First-principles data

Q: What does HSE06 give for LaCeIr2Ga6 (Amm2) (remark: doubtful: it includes the strain energy of another functional's geometry)?
A: The LaIrGa3–CeIrGa3 mixing energy (I4mm endmembers as reference) is 5.521 meV per atom.